Simulation summary

Task: estimate the HISS result for Fe3Pt6MnNi2 (C2/m) (remark: not the ground state; doubtful: it relaxed to a cell whose proportions differ from the given one's by over 8%).
Answer: density of states within about 0.4 eV of the Fermi level 0.243 states/eV per atom, spin polarisation near the Fermi level -22.22 %, largest spin moment on one atom 4.424 μB and energy of mixing from FePt2Ni and FePt2Mn in the Cmmm structure -13.19 meV/atom

Task: estimate the WC result for Mn2PtNi9 (P-3m1).
Answer: density of states within about 0.4 eV of the Fermi level 1.238 states/eV per atom, spin polarisation near the Fermi level -26.15 % and largest spin moment on one atom 3.460 μB